{"formula": "MnV2S4Se2", "sg": "P3m1, No. 156", "xc": "rMS-RPBEl", "N(E) within ~0.2 eV of E_F [states/eV per atom]": 0.376, "spin polarization near the Fermi level [%]": -67.81, "maximum site-projected spin moment [μB]": 2.483}
{"formula": "Fe4Mn3Ni", "sg": "Pmmm", "xc": "DFT-PBEsol", "N(E) within ~0.2 eV of E_F [states/eV per atom]": 1.479, "spin polarization near the Fermi level [%]": 6.39, "maximum site-projected spin moment [μB]": 2.108, "magnetocrystalline anisotropy energy E_MCA (positive favors an easy axis) [meV per atom]": -0.014, "magneto-crystalline anisotropy energy (MAE) per volume (positive values favour an easy axis) [MJ/m³]": -0.204, "m_L (most magnetic element) [μB]": 0.040}
{"formula": "SnCdZn2Co2", "sg": "Amm2, No. 38", "case": "constrained to the Co2Zn2SnGe lattice", "xc": "r²SCAN-L", "N(E) within ~0.2 eV of E_F [states/eV per atom]": 0.503}
{"formula": "Ni2Pt5Co2Pd", "sg": "P2/m, No. 10", "xc": "LDA+SOC", "N(E) within ~0.2 eV of E_F [states/eV per atom]": 1.347, "maximum site-projected spin moment [μB]": 1.788, "maximum on-site orbital magnetic moment (absolute value) [μB]": 0.088}
{"formula": "Ru3Cu4Co", "sg": "Amm2", "case": "on the lattice of Ru3Rh4Co", "xc": "DFT-PBEsol", "N(E) within ~0.2 eV of E_F [states/eV per atom]": 1.295, "spin polarization near the Fermi level [%]": 1.84, "maximum site-projected spin moment [μB]": 1.538}
{"formula": "SrRuAs", "sg": "P4/nmm", "xc": "optB88-vdW", "N(E) within ~0.2 eV of E_F [states/eV per atom]": 0.679}
{"formula": "ordered LaIr2Ge0.5Si1.5", "sg": "P-4m2, No. 115", "case": "-3.6% (001) biaxial strain", "xc": "LAK", "N(E) within ~0.2 eV of E_F [states/eV per atom]": 0.538}
{"formula": "BiAg", "sg": "Pmma, No. 51", "xc": "vdW-DF2", "N(E) within ~0.2 eV of E_F [states/eV per atom]": 0.406}
{"formula": "FeLaGe3", "sg": "I4mm, No. 107", "xc": "r²SCAN+rVV10", "N(E) within ~0.2 eV of E_F [states/eV per atom]": 0.474}
{"formula": "AgCo3Al4", "sg": "P4/mmm", "xc": "SCAN", "N(E) within ~0.2 eV of E_F [states/eV per atom]": 0.435}
{"formula": "Cd3Pb2SeTe4", "sg": "I4mm, No. 107", "xc": "DFT-HSE06", "N(E) within ~0.2 eV of E_F [states/eV per atom]": 0.136}
{"formula": "Ir2NpSi2", "sg": "P4/nmm, No. 129", "case": "+2.25% uniaxial strain parallel to [001]", "xc": "MS-PBEl", "remark": "not the ground state", "N(E) within ~0.2 eV of E_F [states/eV per atom]": 0.990, "spin polarization near the Fermi level [%]": 52.01, "maximum site-projected spin moment [μB]": 3.422, "E_strain [meV per atom]": 5.194, "longitudinal stress in uniaxial tension (+) or compression (−) [GPa]": 4.472}
{"formula": "MnPbNaH6", "sg": "F-43m, No. 216", "xc": "PBEsol+SOC", "N(E) within ~0.2 eV of E_F [states/eV per atom]": 0.364, "maximum site-projected spin moment [μB]": 2.127, "maximum on-site orbital magnetic moment (absolute value) [μB]": 0.027}
{"formula": "Cr3Mo2C2", "sg": "C2/m, No. 12", "case": "+1.2% uniaxial strain parallel to [100]", "xc": "AM05", "remark": "doubtful: the average over energy may be far from the value at the Fermi level itself, and can even change the other way", "N(E) within ~0.2 eV of E_F [states/eV per atom]": 0.693}
{"formula": "Zn5RuSc", "sg": "P4/mmm, No. 123", "case": "constrained to the ScRuAl5 lattice", "xc": "rMS-RPBEl", "N(E) within ~0.2 eV of E_F [states/eV per atom]": 0.660}
{"formula": "Ni2PdCoSi4", "sg": "Pm, No. 6", "xc": "MS-B86bl", "N(E) within ~0.2 eV of E_F [states/eV per atom]": 0.247}